DFT results

a 5-layer-thick MoS2 nanosheet stacked as AbA BcB CaC AbA BcB (stacking listed bottom to top, anions in uppercase) was studied in optB86b-vdW (remark: not checked against measurements; this method probably binds layers somewhat too strongly), where its interlayer adhesion energy per interface equals 25.23 meV Å⁻².